At the HSE06 level, the (110) tetragonal Zr5RhZn4 surface (#123) (7.0 Å film) shows an electronic density of states near the Fermi level (within about 0.2 eV) of 0.787 states/eV per atom. At the r²SCAN+rVV10 level, a neutral Zn-on-Pd antisite (site 2 of 7) in orthorhombic Pd14ZnAs (#38) (32-atom cell) shows an electronic density of states near the Fermi level (within about 0.4 eV) of 0.955 states/eV per atom.